Calculated properties

r²SCAN+rVV10 predicts that TiMnRh4Al2 (space group P4/mmm) has a formation energy of -0.99 eV atom⁻¹.
r²SCAN predicts that CaIr4Ga4 (space group P4/mmm) has a B_0 of 176 GPa.
GGA-PBE predicts that Gd2MoO4N (space group C2/m) has a largest local moment of 6.79 μB, a J_s of 0.00 T and a ferromagnetic stabilization energy relative to the lowest competing magnetic order of -6.4 meV per magnetic atom.
r²SCAN gives Ba2NiIrO6 (space group P63mc) a mass density of 7.61 g/cm^3, an energy relative to competing phases of -28 meV per atom and an atomization energy per atom of 5.22 eV atom⁻¹.